DFT results

Formula	Space group	Functional	Formation energy from the elements [eV per atom]
Ni1 O36 Si2 Sr18 Ti6	Fmmm	r2SCAN	-3.15
Bi3 Ge3 La1 S9 Se3	R3c	r2SCAN	-0.66